DFT (PBEsol) predicts that tetragonal HfZrTi2S8 (space group P422) (remark: doubtful: the gap is so narrow that the bands may be crossed or inverted) has a calculated band gap of 0.0 eV.